compound, symmetry, system, method, remark, result
CuPt-ordered GaAlAs2, -, -, HSE06@PBE, -, calculated band gap 1.56 eV
Si2CGe, P3m1, "(11-20) surface, 3.4 Å film", GGA-PBE, -, WF 4.40 eV
half-Heusler NiMnSb, -, "(110) facet, 8.2 Å thick", GGA-PBEsol, -, density of states within about 0.2 eV of the Fermi energy 0.374 states/eV per atom; spin polarization ratio near the Fermi energy 61.39 %; maximum site-projected spin moment 3.777 Bohr magnetons
HgTe, "I-4m2, tetragonal", "(100) facet, 11.8 Å thick", r2SCAN+rVV10, doubtful: it includes the strain energy of another functional's geometry, specific surface energy 0.24 J/m2